Calculations on MgO3P [R-3] with SevenNet-0 (machine-learned potential) yield an E_f of -1.72 eV atom⁻¹.

Calculations on PtAl5 intermetallic [I4/mcm] with PET-MAD-S 1.6 (machine-learned potential) yield an E_f of -0.47 eV atom⁻¹.

With HSE06, we obtain for Cd5HgSSe5 [R3] an E_f of -0.69 eV atom⁻¹.

With r2SCAN, we obtain for BiLuO8PY [I-4m2] an E_f of -2.61 eV atom⁻¹.

With SCAN, we obtain for Ba4TeO3 [Pm-3m] (remark: doubtful: it includes the strain energy of another functional's geometry) an E_f of -2.08 eV atom⁻¹.

Calculations on TiWSeTe3 [P3m1] with r2SCAN+rVV10 yield an E_f of -0.47 eV atom⁻¹.

Calculations on Al2B3P4N [R3m] with r2SCAN+SOC yield an E_f of -0.06 eV atom⁻¹.

Calculations on cesium sodium indium silicide (CsNaIn2Si2) [P4mm] with HSE06 yield an E_f of 0.05 eV atom⁻¹.

Calculations on lanthanum bismuth sulfide (La3BiS3) [C2/m] with PBEsol yield an E_f of -1.80 eV atom⁻¹.

With RPA@r2SCAN, we obtain for magnesium tin zinc oxide (Mg2SnZnO4) [Pmm2] (remark: doubtful: it includes the strain energy of another functional's geometry) an E_f of -2.04 eV atom⁻¹.

Calculations on β-barium hexafluorozirconate with r2SCAN+D3(BJ) yield an E_f of -4.18 eV atom⁻¹.

With OFR2, we obtain for strontium ruthenium silicide (SrRu2Si2) [I4/mmm] an E_f of -0.67 eV atom⁻¹.

Calculations on palladium aluminum gallium oxide (Pd3AlGa2O6) [C2/m] with RPA@r2SCAN yield an E_f of -1.71 eV atom⁻¹.

With PBEsol, we obtain for Ni2O7PV [Cm] an E_f of -1.71 eV atom⁻¹.

Calculations on barium bismuth selenide (BaBiSe3) [C2/m] with PBEsol yield an E_f of -0.97 eV atom⁻¹.

With vdW-DF2, we obtain for C5Si3 [Pm] (remark: doubtful: it includes the strain energy of another functional's geometry) an E_f of 0.14 eV atom⁻¹.

Calculations on CsAg5Bi2 intermetallic [P3m1] with PBEsol yield an E_f of 0.03 eV atom⁻¹.

With HSE06, we obtain for WN (tungsten mononitride) [P63mc] an E_f of -0.16 eV atom⁻¹. As measured, WN (phase not stated) has a formation enthalpy of -0.124 eV/atom.

Calculations on AuCu2S4Sb [I-42m] with PET-MAD-S 1.6 (machine-learned potential) yield an E_f of -0.20 eV atom⁻¹.

Calculations on CHf3N3Ta [Immm] with rev-vdW-DF2 (remark: doubtful: it includes the strain energy of another functional's geometry) yield an E_f of -1.67 eV atom⁻¹.

Calculations on ZrAuCd2 intermetallic [P4/mmm] with HSE06 yield an E_f of -0.19 eV atom⁻¹.

With MS-B86bl, we obtain for NbNi [P4/nmm] an E_f of -0.15 eV atom⁻¹. In experiments on NbNi (phase not stated), the formation enthalpy is -45.2 kJ/mol, or -0.234 eV/atom.

With PET-OMat-S (machine-learned potential), we obtain for Mg2TaCu intermetallic [I4/mmm] an E_f of 0.26 eV atom⁻¹.

With PET-MAD-S 1.6 (machine-learned potential), we obtain for CdZn2Ga intermetallic [P4/mmm] an E_f of 0.11 eV atom⁻¹.